First-principles data

W2Ru5AlB2 [P4/mbm, #127]
functional: r²SCAN
average interband contribution to Im(ε) in the 800–2500 nm range: 24